HSE06 hybrid DFT gives a pair made of a lutetium dopant on a hafnium site and an aluminum dopant on a hafnium site in monoclinic hafnium oxide (charge -1, spin 1/2, about C1 symmetry, nucleus: O with 3 Hf at 2.04 to 2.13 Å, 4.92 Å from the atom with the most spin) (remark: this charge is never the stable one; the sign means little, as η is near 1) an oxygen-17 quadrupole coupling constant (QCC) of -0.67 MHz and an asymmetry parameter of the electric-field-gradient (EFG) tensor of 0.97.

RPBE//rev-vdW-DF2 gives adsorbed CH3OH on Me-amd-precovered (2.5 nm⁻²) Ir(111) (1.61 nm² cell, Me-amd: N,N'-dimethylacetamidinate) (remark: the same calculation in rev-vdW-DF2 missed its lab check on clean surfaces; the clean surface's cell may differ in width; it binds differently on the clean surface) a change in adsorbate binding energy from the clean surface (positive = weakened, negative = strengthened) of -0.15 eV.